Computed values

| Crystal | Space group | Functional | Average volume per atom [A^3/atom] |
|---|---|---|---|
| Au2SSe3SiSr | P1 | hybrid DFT (HSE06) | 27.1 |
| Hf2Al | Amm2 | BEEF-vdW | 20.4 |